crystal & case & functional & remark & result \\
\hline
monolayer MoS2, after adsorbing 11.5 Cl per nm² & 1.40 nm² cell & HSE06//r²SCAN+rVV10 & a rebuilt layer, which a real surface needn't reach & highest occupied level of the slab (relative to vacuum) -7.31 eV; lowest unoccupied level of the slab (relative to vacuum) -6.88 eV \\
fluorine-passivated Si$_{0.5}$Ge$_{0.5}$(100)-2×1 surface with a single F bonded to every dimer atom & etch step F2(g) → F (on a further Si) + F (on the site's own Si and its neighbour Ge), with the surface's Si-Ge parted (the first reaction of F2 near the Si-Si back bond of (*Ge)(*GeF)(*Si)SiF), at a site with one Si that starts bonded to F at 1.59, Si at 2.35, Ge at 2.39 and Ge at 2.47 Å, 1.22 nm² cell & r²SCAN+rVV10 & its k-points omit Γ, so the gap may be too wide; one random arrangement of the alloy & highest occupied level of the slab (before the step, relative to vacuum) -7.05 eV; lowest unoccupied level of the slab (before the step, relative to vacuum) -5.64 eV \\
surface of amorphous InGaZnO$_4$, initially clean, with HCl adsorbed at an areal density of 0.9 nm⁻² & 1.16 nm² supercell & r²SCAN+rVV10 & one patch of a glass that a learned potential made & highest occupied level of the slab (relative to vacuum) -6.99 eV; lowest unoccupied level of the slab (relative to vacuum) -5.22 eV \\
fluorinated α-Al2O3(0001), with 5.1 terminal F and 5.1 bridging F per nm² & etch step *AlF2 + HF(g) → *AlF2-F + H (on 1 O) (HF splitting its H-F bond), cell area 1.37 nm² & r²SCAN+rVV10 & - & highest occupied level of the slab (before the step, relative to vacuum) -10.28 eV; lowest unoccupied level of the slab (before the step, relative to vacuum) -3.75 eV; change in the cell's outward dipole (at the transition state, from the surface before the step) 0.09 e Å \\
hydroxylated α-quartz SiO$_2$(0001) (9.7 geminal silanols per nm²) with 6.3 OH per nm² exchanged for Cl & 1.44 nm² supercell & HSE06//r²SCAN+rVV10 & - & highest occupied level of the slab (relative to vacuum) -8.91 eV; lowest unoccupied level of the slab (relative to vacuum) -2.01 eV \\
(10$\bar{1}$0) face of GaN with one F adsorbed on each topmost Ga site and one H on each topmost N site & etch step *NH + HF(g) → F (on 1 Ga) + *NH-H (HF splitting its H-F bond), cell area 0.99 nm² & r²SCAN+rVV10 & - & highest occupied level of the slab (before the step, relative to vacuum) -8.09 eV; lowest unoccupied level of the slab (before the step, relative to vacuum) -5.20 eV; change in the cell's outward dipole (at the transition state, from the surface before the step) -0.08 e Å \\
a-Si$_3$N$_4$ slab carrying 4.3 F and 4.3 NH per nm² of surface & etch step (*N)3SiF + HF(g) + HF(g) → (*N)2SiF2 + *NH + HF(g) (HF breaking the Si-N back bond, with a second HF as the proton's relay), central Si with r(Si–F) = 1.58 Å and r(Si–N) = 1.73, 1.77, 1.80 Å before reaction, scissile bond 1.80 Å, A$_{cell}$ = 1.16 nm² & r²SCAN+rVV10 & one patch of a glass that a learned potential made; one site of one small amorphous model; the surface is metastable, as it has a lower form & highest occupied level of the slab (before the step, relative to vacuum) -6.24 eV; lowest unoccupied level of the slab (before the step, relative to vacuum) -2.20 eV; change in the cell's outward dipole (at the transition state, from the surface before the step) -0.44 e Å; Hirshfeld charge of the reacting N atom (at the transition state) -0.25 e \\
germanium (100) surface in the 2×1 reconstruction with one fluorine atom at each end of every dimer & etch step (*Ge)2(*GeF)GeF + F2(g) → (*Ge)2GeF2 + *GeF2 (F2 breaking the Ge-Ge dimer bond), cell area 1.28 nm² & r²SCAN+rVV10 & its k-points omit Γ, so the gap may be too wide & highest occupied level of the slab (before the step, relative to vacuum) -7.30 eV; lowest unoccupied level of the slab (before the step, relative to vacuum) -5.94 eV; highest occupied level of the slab (after the step, with any gaseous product gone, relative to vacuum) -7.32 eV; lowest unoccupied level of the slab (after the step, with any gaseous product gone, relative to vacuum) -5.96 eV \\
Si(100)-(2×1), with one NH2 and one H on each dimer, and every NH2 on the same side of the row & inhibitor layer of butanethiol (bound by BuSH + NH2* → C4H9S* + NH3), 1.18 nm² cell, 0.8 molecules per nm² & r²SCAN+rVV10 & this layer may not form & highest occupied level of the slab (relative to vacuum) -4.51 eV; lowest unoccupied level of the slab (relative to vacuum) -2.94 eV \\
hydroxylated MgO(111), with 13.1 bridging OH per nm² & etch step *Mg + *OH + HCl(g) → *Mg-Cl + H2O(g) (HCl turning OH into H2O), cell area 0.91 nm² & r²SCAN+rVV10 & - & highest occupied level of the slab (before the step, relative to vacuum) -3.82 eV; lowest unoccupied level of the slab (before the step, relative to vacuum) -0.59 eV; highest occupied level of the slab (after the step, with any gaseous product gone, relative to vacuum) -4.76 eV; lowest unoccupied level of the slab (after the step, with any gaseous product gone, relative to vacuum) -1.48 eV \\
initially bare anatase TiO$_2$(101) surface at an adsorbed HBr coverage of 1.7 nm⁻² & 1.16 nm² supercell & HSE06//r²SCAN+rVV10 & - & highest occupied level of the slab (relative to vacuum) -8.04 eV; lowest unoccupied level of the slab (relative to vacuum) -5.18 eV \\
H-terminated 4H-SiC(11$\bar{2}$0) & neutral Sn atom on Si's site, cell area 1.07 nm² & r²SCAN+rVV10 & its k-points omit Γ, so the gap may be too wide & highest occupied level of the slab (with Sn in the third atomic layer, relative to vacuum) -5.44 eV; lowest unoccupied level of the slab (with Sn in the third atomic layer, relative to vacuum) -1.93 eV; highest occupied level of the slab (with Sn in the fourth atomic layer, relative to vacuum) -5.41 eV; lowest unoccupied level of the slab (with Sn in the fourth atomic layer, relative to vacuum) -1.91 eV \\